Computed values

Formula, Case, Theory, Bond distance of the new C–Ga bond in the final state [Å]
GaF3(01-12) plus one GaF3 unit, "ligand transfer F* + AlCl(CH3)2 → CH3* + AlFCl(CH3), which hands CH3 to the added Ga atom (originally bonded to 6 F), surface unit cell of 2.01 nm²", r2SCAN+rVV10, 1.92